DFT results

Within r²SCAN+rVV10 with HSE06 band edges, a sodium chloride (100)/K2HgO2 (001) stack, coincidence cell 2 is found to have a valence band offset ΔEv (positive if lower in the substrate) of -2.62 eV and a conduction band offset ΔEc (positive if lower in the substrate) of 0.779 eV.
Within r²SCAN+rVV10 with HSE06 band edges, HfSiS/molybdenum disulfide monolayer (remark: this method failed a lab check: a barrier's change between two contacts, against spectra) is found to have a barrier height ΦBn of 0.677 eV and a barrier height ΦBp of 1.40 eV.